orthorhombic HfCdO3 [Cmcm] | DFT (PBEsol) | mean high-frequency relative permittivity 5.284 | zero-frequency electronic refractive index (directional average) 2.299
tetragonal ZnYMgCa [P4mm] | hybrid DFT (HSE06) | ⟨vF⟩ 3.974 10⁵ m/s
orthorhombic NiTiGe [Pnma], +0.75% biaxial strain parallel to (001) | DFT (r2SCAN) | strain-induced change in total energy 1.380 meV per atom | ⟨σ∥⟩ (tension positive) 2.138 GPa
elpasolite InLiK2F6 | hybrid DFT (HSE06) | theoretical Eg 7.8 eV
orthorhombic PtSrO3 [Imma], +1% biaxial strain parallel to (100) | DFT (PBEsol) | lowest zone-center optical phonon frequency (negative if imaginary) 79.01 cm-1
TaNbMo8 [Cmmm], +2% biaxial strain in the (001) plane, other dimensions held | BEEF-vdW | theoretical Eg 0.0 eV
monoclinic Y2GeBrCl [C2/m] | rVV10 | G_Hill 16.42 GPa | polycrystalline Young's modulus (Hill) 41.78 GPa | Γ-point frequency of the computational cell's topmost phonon branch 223.6 cm-1 | ΔH_mix relative to Y2GeCl2 (P-3m1) and Y2GeBr2 (P-3m1) 1.219 meV per atom | Poisson's ratio (Voigt–Reuss–Hill average) 0.273
Co2NiAl3 [P4/mmm] | hybrid DFT (HSE06) | theoretical Eg 0.0 eV
orthorhombic Cd3HgTe4 [Amm2] | DFT (r2SCAN) | volume 35 Å³/atom
BaAg2Al3 [P6/mmm] | DFT (r2SCAN) | volume 21 Å³/atom
triclinic In2AgLiSe3S [P1] | DFT (PBEsol) (remark: doubtful) | static dielectric constant κ 10
rhombohedral Sc4Pb3O9 [R-3], in the Ba3Sc4O9 lattice | hybrid DFT (HSE06) (remark: without LO-TO splitting) | top zone-centre optical mode 708 cm-1
tetragonal B2NP [P-4m2], +2% biaxial strain parallel to (001) | DFT (PBEsol) | strain-induced change in total energy 10.09 meV per atom | ⟨σ∥⟩ (tension positive) 9.306 GPa
tetragonal CdLi2SiTe4 [I-42m] | hybrid DFT (HSE06) | heat of formation -0.6 eV atom⁻¹
hexagonal PbMgS2 [P63mc] | rVV10 | elastic Debye temperature θD 187.2 K
Sc2N [P63mc] | LDA (VWN) | electronic DOS in a window of about ±0.2 eV centered on the Fermi energy 0.851 states/eV per atom
Y3Sc2AlN6 [Cmmm] | DFT (PBEsol) (remark: without LO-TO splitting) | top zone-centre optical mode 583 cm-1
cubic InLaF6 [Fm-3m], +1% biaxial strain parallel to (001) | DSH+SOC | theoretical Eg (direct) 12.70 eV
monoclinic PbMnSr2Te4 [P2/m] | hybrid DFT (HSE06) | volume 34 Å³/atom
trigonal Au2LaSrP2 [P-3m1] | DFT (PBEsol) | lowest zone-center optical phonon frequency (negative if imaginary) 62.19 cm-1
SrZrO3 [R3c], on the lattice of CaZrO3 | SCAN | theoretical Eg (direct) 4.693 eV
cubic Sn8PtIn3 [Pm-3m] | DFT (PBEsol) (remark: doubtful) | electronic DOS in a window of about ±0.4 eV centered on the Fermi energy 0.379 states/eV per atom
cubic GaNi4Zr [F-43m] | DFT (PBEsol) | bulk modulus K 192 GPa
trigonal MgCa2Te3 [P-3m1] | PET-OMAD-S (machine-learned potential) | lowest zone-center optical phonon frequency (negative if imaginary) 67.08 cm-1 | lattice thermal conductivity (κxx + κyy + κzz)/3 at 300 K 4.213 W/m-K | lattice thermal conductivity κ⊥ (normal to c) at 300 K 4.082 W/m-K | lattice contribution to the c-axis thermal conductivity at 300 K 4.474 W/m-K | lattice thermal conductivity (κxx + κyy + κzz)/3 at 300 K with one isotope per element 4.306 W/m-K